Calculated properties

When an oxygen self-interstitial (O_i) in monoclinic hafnium(IV) oxide (space group #14) (lowest-energy configuration for each charge state) is calculated with DD-r²SCAN (remark: not checked against measurements), the relaxation volume of the defect with charge 0 is 3.1 Å3, the biaxial strain coefficient of the formation energy, (001) plane, tensile strain positive, charge state q = 0 is -29 meV/% and the slope of defect formation energy vs. axial tensile strain, uniaxial stress in the [100] direction, q = 0 is 3 meV/%.
We ran r²SCAN on copper incorporated on the aluminum sublattice (Cu_Al) in rhombohedral lanthanum aluminium oxide (space group #167) (lowest-energy configuration for each charge state) (remark: rough, as the host's stress is far from linear; not checked against measurements) and found that its relaxation volume of the defect with charge 0 is 3.8 Å3.
When nitrogen hopping between interstitial positions in titanium monoaluminide (space group #123) (highest saddle point for diffusion in the (001) plane, N coordinated by 2 Al and 2 Ti) is calculated with r²SCAN (remark: run without spin, though r2SCAN would give the crystal moments; rough, from a coarse k-mesh), the relaxation volume is 6.9 Å3.
When interstitial chlorine (Cl_i) in iridium (space group #225) (energetically preferred site, Cl with 4 neighboring Ir) is calculated with r²SCAN (remark: rough, from a coarse k-mesh), the relaxation volume is 23.0 Å3.
When Ga on Ta's site next to a vacancy of Ta in theta-TaN (space group P-6m2) (in the lowest form on its migration path) is calculated with RPBE (remark: a rival form or path lies close; not checked against measurements), the relaxation volume is -2.8 Å3.
When a titanium vacancy (V_Ti) in anatase titanium(IV) oxide (space group #141) (lowest-energy configuration for each charge state) is calculated with r²SCAN (remark: not checked against measurements), the relaxation volume for q = -4, EF at the VBM is 2.4 Å3, the defect relaxation volume in charge state -4 at EF = E_CBM is 4.6 Å3, the ∂E^f/∂ε_biax, (001) plane, tensile ε > 0, q = -4, EF = VBM is -377 meV/% and the strain derivative of the defect formation energy under uniaxial tension along [100], charge state -4, Fermi level at the VBM is -153 meV/%.
We ran r²SCAN on off-center Si on Ca's site in CaSi2 (space group R-3m) and found that its defect relaxation volume (192-site supercell) is -6.9 Å3, its nearest defect atom–Si distance is 2.56 Å, its distance of the Si defect atom from the centre of its site is 0.69 Å and its net atomic charge of the Si defect atom from Bader analysis is 0.07 e.
When C on O's site next to a vacancy of O in α-Al2O3 (space group R-3c) (in its lowest form at each charge) is calculated with r²SCAN (remark: not checked against measurements), the relaxation volume for q = +2, EF at the VBM is 4.8 Å3, the defect relaxation volume in charge state +2 at EF = E_CBM is 20.7 Å3, the ∂E^f/∂ε_biax, (001) plane, tensile ε > 0, q = +2, EF = VBM is -56 meV/%, the strain derivative of the defect formation energy for uniaxial stress along [100] (tensile strain positive), charge state +2, EF at the VBM, minimum over defect orientations is -85 meV/% and the max ∂E_form/∂ε for [100] uniaxial stress, tension positive, maximum taken over orientations, charge state q = +2, εF = VBM is 30 meV/%.
When interstitial Cl in OsAl (space group Pm-3m) (most stable site, Cl next to 2 Al and 4 Os) is calculated with r²SCAN (remark: rough, from a coarse k-mesh), the relaxation volume is 20.2 Å3.
We ran DD-r²SCAN on a vacancy–magnesium defect pair (V_O–Mg_Zr) in monoclinic zirconium(IV) oxide (lowest-energy configuration for each charge state) (remark: not checked against measurements) and found that its relaxation volume of the defect with charge 0 is -1.0 Å3, its biaxial strain coefficient of the formation energy, (001) plane, tensile strain positive, charge state q = 0 is 62 meV/% and its slope of defect formation energy vs. axial tensile strain, uniaxial stress in the [100] direction, q = 0 is -24 meV/%.
When molybdenum incorporated on the aluminum sublattice (Mo_Al) in wurtzite aluminium nitride (lowest-energy configuration for each charge state) is calculated with DD-r²SCAN (remark: the spin is unsure; not checked against measurements), the relaxation volume of the defect with charge 0 is 5.8 Å3, the biaxial strain coefficient of the formation energy, (001) plane, tensile strain positive, charge state q = 0 is -211 meV/%, the dE_f/dε for uniaxial stress ∥ [100] (ε > 0 in tension, q = 0, min. over orientations) is -88 meV/% and the dE_f/dε for uniaxial stress ∥ [100] (ε > 0 in tension, q = 0, max. over orientations) is -69 meV/%.
When interstitial Si in TiSi2 (space group Fddd) (with a the shortest axis and c the longest) is calculated with r²SCAN (remark: a host atom left its site as it relaxed; another form has nearly the same energy), the defect relaxation volume (192-site supercell) is 18.3 Å3, the nearest defect atom–Si distance is 2.24 Å and the net atomic charge of the Si defect atom from Bader analysis is -0.81 e.
When B migration by the interstitial mechanism in TiSi (space group Pnma) (at the highest saddle for diffusion in three dimensions, B next to 3 Si and 2 Ti) is calculated with r²SCAN (remark: rough, from a coarse k-mesh), the relaxation volume is 11.5 Å3.
When interstitial K in zinc-blende SiGe (space group F-43m) (an ordered alloy, in the lowest form on its migration path) is calculated with HSE (remark: a rival form or path lies close; not checked against measurements), the relaxation volume for q = +1, EF at the VBM is 28.6 Å3 and the defect relaxation volume in charge state +1 at EF = E_CBM is 25.8 Å3.
We ran r²SCAN on a rhenium self-interstitial (Re_i) in Al6Re (space group #63) (Re interstitial in a split configuration with the Al atom at an Al site, Re-Al axis ≈ ⟨-112⟩) and found that its defect relaxation volume (112-site supercell) is 10.4 Å3.
When a hydrogen–carbon defect pair (H_i–C_O) in alpha-quartz silicon(IV) oxide (space group #154) (lowest-energy configuration for each charge state) is calculated with r²SCAN (remark: not checked against measurements), the relaxation volume of the defect with charge 0 is 10.7 Å3.